Computed values

Compound  Space group  System  Method  Result
wurtzite AlN  P63mc  Mg on Al's site next to Y on Al's site, charge 0, spin 1/2, about Cs symmetry, nucleus: Al with 4 N at 1.85 to 1.88 Å, 1.87 Å from the atom with the most spin, mean of 2 alike  HSE06 hybrid DFT  quadrupole coupling eQVzz/h of ²⁷Al -5.21 MHz; field-gradient asymmetry η 0.89; net spin on the atom (in its Voronoi cell) -0.004 electrons; net s spin on the atom (in its PAW sphere) -0.003 electrons; net p spin on the atom (in its PAW sphere) -0.006 electrons; net d spin on the atom (in its PAW sphere) 0.003 electrons
alpha-Al<sub>2</sub>O<sub>3</sub>  -  hafnium–yttrium complex (Hf<sub>Al</sub>–Y<sub>Al</sub>), charge 0, spin 1/2, about C3 symmetry, nucleus: Al with 6 O at 1.82 to 1.99 Å, 2.9 Å from the atom with the most spin, mean of 3 alike  PBEsol on HSE06 geometries  quadrupole coupling eQVzz/h of ²⁷Al 3.63 MHz; net spin on the atom (in its Voronoi cell) 0.003 electrons